First-principles data

Task: estimate the MACE-MPA-0 (machine-learned potential) result for CaSeTe3Zn3 (R3m) ((0001) in-plane biaxial strain of -0.8%).
Answer: energy relative to the unstrained cell 0.932 meV/atom and mean in-plane stress, positive in tension -0.601 GPa

Task: estimate the r2SCAN+rVV10 result for Mg2SeTe (R3m).
Answer: volume 29.6 Å³ per atom

Q: What does SevenNet-l3i5 (machine-learned potential) give for MgTiIrGa intermetallic (F-43m)?
A: The elastic constant C11 is 124.3 GPa, the elastic constant C12 is 154.8 GPa and the elastic constant C44 is 92.09 GPa.

Q: What does PET-OMat-S (machine-learned potential) give for the magnesium yttrium platinum silicide MgYPt2Si2 (P-3m1)?
A: The formation energy is -0.94 eV per atom.

Q: What does GGA-PBEsol give for the zirconium nitride Zr6N (P-31m)?
A: The density of states within about 0.2 eV of the Fermi level is 0.916 states/eV per atom, the shear modulus (Hill average) is 50.44 GPa, the Young's modulus (Hill average) is 132.0 GPa, the elastic constant C11 is 189.7 GPa, the elastic constant C12 is 80.74 GPa and the elastic constant C13 is 75.51 GPa.

Task: estimate the MACE-MPA-0 (machine-learned potential) result for Ir5Al4Ge (P4/mmm) (+1% uniaxial strain along [110]) (remark: without LO-TO splitting).
Answer: highest zone-center phonon 392 cm⁻¹

Task: estimate the vdW-DF3-opt1 result for L12 Al3Nb.
Answer: volume 15.9 Å³ per atom

Task: estimate the GGA-PBEsol result for Fe3GaAl2 intermetallic (P4/mmm).
Answer: elastic constant C13 153.0 GPa, elastic constant C33 272.2 GPa, elastic constant C44 149.8 GPa, largest spin moment on one atom 0.789 μB, Poisson's ratio (Hill average) 0.272 and longitudinal speed of sound in a polycrystal 6.884 km/s